With DFT-PBEsol, we obtain for the (100) surface of EuC2 (I4/mmm) (9.5 Å film) a D(E) averaged from about 0.2 eV below to about 0.2 eV above EF of 2.174 states/eV per atom, an electron spin polarization in an energy window around EF of 95.85 % and a largest single-site spin moment (m_max) of 6.627 Bohr magnetons.
With HISS, we obtain for Ru4PdSi5 (No. 123) a D(E) averaged from about 0.2 eV below to about 0.2 eV above EF of 0.132 states/eV per atom.
With DFT-PBEsol, we obtain for a (10-10) surface slab of Ba2YS3 (slab thickness of about 14 Å, indexed in the ordered cell, Ba atoms nearest the surface replaced with Ca) a D(E) averaged from about 0.2 eV below to about 0.2 eV above EF of 0.380 states/eV per atom.
Calculations on the BaScAu (100) surface (No. 129) (film 9.6 angstroms in thickness) with DFT-PBEsol yield a D(E) averaged from about 0.2 eV below to about 0.2 eV above EF of 1.507 states/eV per atom.
With DFT-r2SCAN, we obtain for a (100) surface slab of NiAgZn4 (t_film ≈ 13 Å, surface ∥ parent {001}_tet, Cd replacing the outermost Zn) a D(E) averaged from about 0.2 eV below to about 0.2 eV above EF of 0.368 states/eV per atom.
Calculations on the (11-20) surface of La2NiCuGe2 (P-6m2) (6.2 Å film) with DFT-HSE06 yield a D(E) averaged from about 0.2 eV below to about 0.2 eV above EF of 0.524 states/eV per atom.
Calculations on SrPtAl2 (R-3m) with DFT-HSE06 yield a D(E) averaged from about 0.2 eV below to about 0.2 eV above EF of 0.605 states/eV per atom and an avg. Fermi velocity vF of 4.564 10⁵ m/s.
Calculations on Ta3W2Mo3 (No. 71) with HSEsol yield a D(E) averaged from about 0.2 eV below to about 0.2 eV above EF of 0.397 states/eV per atom.
With DFT-PBEsol, we obtain for the (110) surface of TiTaWAl (F-43m) (9.0 Å film) a D(E) averaged from about 0.2 eV below to about 0.2 eV above EF of 0.637 states/eV per atom.
Calculations on the ordered YTe0.5S0.5 (11-20) surface (No. 160) (film 5.9 angstroms in thickness) with DFT-r2SCAN yield a D(E) averaged from about 0.2 eV below to about 0.2 eV above EF of 0.566 states/eV per atom.
With DFT-PBEsol, we obtain for the (11-20) surface of SrAuAg2 (R3m) (9.3 Å film) a D(E) averaged from about 0.2 eV below to about 0.2 eV above EF of 0.391 states/eV per atom.
Calculations on the Ta10W (001) surface (No. 12) (film 6.2 angstroms in thickness) with DFT-PBEsol yield a D(E) averaged from about 0.2 eV below to about 0.2 eV above EF of 1.137 states/eV per atom.
Calculations on Co2CuAl2 (No. 139) with DFT-PBEsol yield a D(E) averaged from about 0.2 eV below to about 0.2 eV above EF of 0.812 states/eV per atom, an electron spin polarization in an energy window around EF of -58.79 %, a shear modulus (VRH average) of 70.56 GPa, an E_VRH of 184.3 GPa, an elastic tensor component C11 of 211.5 GPa and an elastic tensor component C12 of 128.6 GPa.
With DFT-PBEsol, we obtain for the VPd6Cu5 (010) surface (No. 65) (film 11.7 angstroms in thickness) a D(E) averaged from about 0.2 eV below to about 0.2 eV above EF of 0.568 states/eV per atom.
With r²SCAN+SOC, we obtain for the MoAl (001) surface (No. 227) (film 6.2 angstroms in thickness) a D(E) averaged from about 0.2 eV below to about 0.2 eV above EF of 0.566 states/eV per atom.
With N12, we obtain for the V3Mo2Cr4 (10-10) surface (No. 164) (film 3.6 angstroms in thickness) a D(E) averaged from about 0.2 eV below to about 0.2 eV above EF of 1.278 states/eV per atom.
With DFT-PBEsol, we obtain for the Pt2NiSi4 (11-20) surface (No. 166) (film 9.4 angstroms in thickness) a D(E) averaged from about 0.2 eV below to about 0.2 eV above EF of 0.442 states/eV per atom.
With DFT-r2SCAN, we obtain for a (100) surface slab of CaMgPd (~14 Å thick, outermost Mg replaced by Sn) (remark: doubtful) a D(E) averaged from about 0.2 eV below to about 0.2 eV above EF of 0.431 states/eV per atom.
Calculations on the Sc2Cu2Sn (101) surface (No. 127) (film 9.3 angstroms in thickness) with HSE12s yield a D(E) averaged from about 0.2 eV below to about 0.2 eV above EF of 0.488 states/eV per atom.
Calculations on the Co3GaAl2 (110) surface (No. 123) (film 6.0 angstroms in thickness) with DFT-PBEsol yield a D(E) averaged from about 0.2 eV below to about 0.2 eV above EF of 0.933 states/eV per atom.
With DFT-HSE06, we obtain for the NiAl6 (0001) surface (No. 148) (film 11.2 angstroms in thickness) (remark: doubtful) a D(E) averaged from about 0.2 eV below to about 0.2 eV above EF of 0.288 states/eV per atom.
With DFT-PBEsol, we obtain for the CuSn2 (311) surface (No. 225) (film 9.6 angstroms in thickness) a D(E) averaged from about 0.2 eV below to about 0.2 eV above EF of 0.440 states/eV per atom.
With DFT-HSE06, we obtain for Au4Ag3In2 (No. 12) a D(E) averaged from about 0.2 eV below to about 0.2 eV above EF of 0.246 states/eV per atom.
With DFT-r2SCAN, we obtain for the LaSc2Al3 (110) surface (No. 123) (film 7.3 angstroms in thickness) a D(E) averaged from about 0.2 eV below to about 0.2 eV above EF of 0.963 states/eV per atom.